rock salt silicon carbide by PW91 => density of states within about 0.2 eV of the Fermi level 0.170 states/eV per atom, mean Fermi velocity 5.251 10⁵ m/s
lanthanum yttrium platinum silicide LaYPt4Si4 in No. 65 by PET-OMAD-S (machine-learned potential) => volume 17.9 Å³ per atom
intermetallic Ti4Nb3Al9 in No. 123, biaxial ε_∥ = -2%, (001) plane by DFT-PBEsol (remark: doubtful) => energy relative to the unstrained cell 9.794 meV/atom
cesium lithium vanadium sulfide Cs2LiVS4 in No. 70, uniaxial strain ∥ [010]: +2.4% by DFT (LDA) => computed band gap 1.49 eV
SnSiC2 in R3m by PBE+D3 => formation energy 0.68 eV per atom
Al2NP in No. 160, biaxial ε_∥ = -1%, (0001) plane by PET-OMat-S+D3(BJ) (machine-learned potential) => lowest optical phonon at the zone centre (negative if imaginary) 166.4 cm⁻¹
SnCSi2O8 in Imm2, at 5 GPa by DFT-r2SCAN => hole mass (harmonic mean over directions) 2.158 m_e
thallium rhenium sulfide TlReS4 in No. 141 by HSE06@PBE => computed smallest direct gap 1.858 eV